DFT results

Within PBEsol, MnNi₇ (#225) is found to have a B_0 of 219 GPa. Within HSE06, quartz-type BPO₄ (#152) is found to have a calculated E_g^dir of 9.57 eV. Within r2SCAN, Sr₇ZrSi₆O₂₁ (#148) is found to have a B_0 of 89 GPa. Within r2SCAN, CaHf₂N₃ (#62) is found to have a calculated density of 9.91 g/cm³, an energy relative to competing phases of 85 meV/atom, a cohesive energy of the solid of 6.64 eV/atom and a D(E_F) of 0.16 per eV per atom. Within HSE06, La₃BiO₇ (#63) is found to have a calculated band gap E_g of 2.75 eV. Within r2SCAN, a (1-10)-oriented surface of Ca₄Ti₄O₁₁ (#1) is found to have a surface energy of 1.16 J m⁻². Within r2SCAN, Ta₁₄AuS₂ (#148) is found to have a B_0 of 214 GPa. β-TaON (P21/c) was studied in a search for hops corrected in HSE06 (with a learned potential, which alone relaxed some or all structures), where its HSE06 diffusion barrier for interstitial copper along the most favourable path equals 2.22 eV.